Calculated properties

| formula | symmetry | functional | result |
|---|---|---|---|
| Cr2SeS2 | Immm, No. 71 | r²SCAN | nearest neighbours (Cr–S) 2.39 Å; nearest neighbours (Cr–Se) 2.53 Å |
| MgMn3Fe3P4 | P-6m2 | r²SCAN | nearest neighbours (Fe–P) 2.25 Å; nearest neighbours (Mn–P) 2.39 Å; nearest neighbours (Mg–P) 2.66 Å |